Calculated properties

We ran ωB97X-D3(BJ) on the protolysis MoOCl3 + HN(CH3)2 → MoO(N(CH3)2)Cl2 + HCl (gas phase) and found that its Mo–Cl interatomic distance for the bond that reacts in the first reactant is 2.24 Å, its MBO of the reacting Mo–Cl bond in reactant 1 is 1.09, its Mo partial charge in the first reactant (Hirshfeld scheme) is 0.76 e, its length of the hydrogen–nitrogen bond that reacts in the second reactant is 1.01 Å and its Mayer bond index for the H-N bond that reacts in the second reactant is 0.98.
When the homogeneous gas-phase protolytic reaction between MoCl3F and HF producing MoCl2F2 and HCl is calculated with ωB97X-D3(BJ), the Mo–Cl interatomic distance for the bond that reacts in the first reactant is 2.23 Å, the MBO of the reacting Mo–Cl bond in reactant 1 is 1.12, the Mo partial charge in the first reactant (Hirshfeld scheme) is 0.71 e, the length of the hydrogen–fluorine bond that reacts in the second reactant is 0.93 Å and the Mayer bond index for the H-F bond that reacts in the second reactant is 0.97.